Hf3AlC2 MAX phase, face: (1 0 0), rich: C | r²SCAN | surface formation energy of the most stable termination of the (100) facet at the upper limit of the carbon chemical potential: 2.03 J m⁻² | work function of the most stable (100) termination in the C-rich limit: 3.90 eV